DFT results

With r²SCAN+rVV10, we obtain for amorphous Ge27Ga14Si13Te46 (remark: a learned potential made the glass) a harmonic heat capacity (500 K) of 0.266 J/(g K) and a harmonic heat capacity (600 K) of 0.268 J/(g K).
With r²SCAN+rVV10, we obtain for non-crystalline Zr₂₆.₂W₅.₄O₆₈.₅ (remark: a learned potential made the glass) a Cahill-Pohl minimum thermal conductivity at 300 K of 0.98 W/(m K), a Cahill-Pohl minimum thermal conductivity at high temperature of 1.1 W/(m K), a longitudinal speed of sound of 5.42 km/s and a transverse speed of sound of 2.81 km/s.
With r²SCAN+rVV10, we obtain for non-crystalline Si₂₉.₁Y₅.₁O₆₅.₈ (remark: a learned potential made the glass; this method failed its lab check; its conductivities tend to be low) a Allen-Feldman thermal conductivity at 300 K of 0.839 W/(m K) and a thermal diffusivity at 300 K of 0.466 mm²/s.
Calculations on non-crystalline Si₁₈.₂Y₁₁.₆Al₆.₅O₆₃.₆ with r²SCAN+rVV10 (remark: a learned potential made the glass; this method failed its lab check; its conductivities tend to be low) yield a Allen-Feldman thermal conductivity at 300 K of 0.792 W/(m K) and a thermal diffusivity at 300 K of 0.381 mm²/s.
With r²SCAN with HSE06's shift, we obtain for non-crystalline Hf₁₉.₄La₁₃.₂Al₆.₂O₄₈.₄N₁₂.₉ (remark: a learned potential made the glass) a calculated Tauc gap of 3.985 eV and a refractive index at 633 nm of 2.160.
With HSE06, we obtain for a S dopant on a Hf site in non-crystalline HfSiO₄ (site-averaged) (remark: this method missed its lab check; a learned potential made the glass) a vertical level above valence band (charge +1 to 0) of 3.57 eV, a vertical level below conduction band (charge +1 to 0) of 2.36 eV, a vertical level above valence band (charge -1 to 0) of 0.93 eV and a vertical level below conduction band (charge -1 to 0) of 5.01 eV.
With r²SCAN+rVV10, we obtain for non-crystalline Sn₁₅.₁Zn₁₃.₅Ga₁₁.₁O₆₀.₃ (remark: a learned potential made the glass; this method failed its lab check; its conductivities tend to be low) a Allen-Feldman thermal conductivity at 300 K of 0.830 W/(m K) and a thermal diffusivity at 300 K of 0.318 mm²/s.
Calculations on non-crystalline Al₂₈.₈La₁₁.₂O₆₀ with r²SCAN+rVV10 (remark: a learned potential made the glass) yield an electronic dielectric constant of 3.27 and a static dielectric constant of 13.3.